Calculations on interstitial H in the near-interface region of a pseudomorphic Al₀.₂₅Ga₀.₇₅N/GaN(0001) heterostructure (5.2 Å into the Al0.25Ga0.75N from interface 2, the N face, (000-1), of GaN against Al0.25Ga0.75N, bonded to 1 Ga + 1 N at charge +1, bonded to 3 Ga at charge -1) with TASK (remark: one site in one model; a metastable level in HSE06; the same calculation in HSE06 missed its lab check) yield a Fermi level position above the GaN VBM where the stable charge state changes between 0 and -1 of 1.35 eV.